DFT results

Nb5MoSn2 (space group P-4m2, #115), neutral vacancy on the niobium sublattice (V_Nb) (site 1 of 2), 32-atom host supercell / HSE / density of states within about 0.4 eV of the Fermi level: 0.656 states/eV per atom
In4NP3 (space group Pmm2, #25) / CAM-B3LYP / calculated widest gap near the Fermi level: 2.486 eV / calculated gap between filled and empty levels: 2.486 eV
TiZrTaSe6, tin incorporated on the titanium sublattice (Sn_Ti) in a sheet, site fraction 1/4 / DFT-LDA (remark: doubtful: it includes the strain energy of another functional's geometry) / substitution energy: 2.87 eV
Zr5V2C2N5 (space group P1), neutral N vacancy (site 2 of 5), 28-atom cell / DFT-LDA (remark: doubtful: the cells may differ in a second way, such as a distortion that only some of them made, so their differences needn't come from the stated change) / density of states within about 0.4 eV of the Fermi level: 0.400 states/eV per atom
Ba2Mg6Si2Ge (space group Amm2, #38) / GGA-PBEsol / calculated band gap: 0.00 eV
Ni6InSn (space group P-6m2, #187), gold incorporated on the nickel sublattice (Au_Ni) (site 2 of 2), site fraction 1/18 / DFT-LDA / density of states within about 0.4 eV of the Fermi level: 0.972 states/eV per atom
LaSc2Zn (space group P4/mmm), Lu substituting for Sc, 1 in 16 / GGA-PBEsol / density of states within about 0.4 eV of the Fermi level: 1.194 states/eV per atom
ordered BaN3Br0.5Cl0.5 (space group Pm, #6) / LAK (remark: doubtful: it includes the strain energy of another functional's geometry) / formation energy: -1.10 eV/atom
TlCdSbBr6 (space group P312, #149), (11-20) surface plane, 7.1 Å thick film / MACE-MPA-0+D3(BJ) (machine-learned potential) / surface energy: 0.16 J/m2
copper(I) dicyanamide (space group Cmcm, #63), iridium incorporated on the copper sublattice (Ir_Cu), doped with 16.7% iridium / r²SCAN+D3(BJ) / lattice constant a: 3.349 Å / lattice constant b: 5.719 Å / lattice constant c: 15.98 Å / mean distance from the doped site to its 2 nearest neighbours: 1.908 Å / change in volume per atom: -0.803 %
HfFeP (space group Pnma), (100) surface, 6.2 Å film / HSE (remark: doubtful: it includes the strain energy of another functional's geometry) / surface energy: 2.47 J/m2
Ba4SbTe2Cl (space group I4/mmm, #139), bromine incorporated on the chlorine sublattice (Br_Cl), site fraction 1/5 / r²SCAN / calculated widest gap near the Fermi level: 0.918 eV / calculated gap between filled and empty levels: 0.918 eV